DFT results

COOH adsorbed on Ir(111) precovered with 2.5 Me-amd per nm², 1.61 nm² cell, Me-amd: N,N'-dimethylacetamidinate by r2SCAN+rVV10//rev-vdW-DF2 (remark: the same calculation in rev-vdW-DF2 missed its lab check on clean surfaces) → formation energy (against H2O(g), CH4(g) and H2(g)) 1.19 eV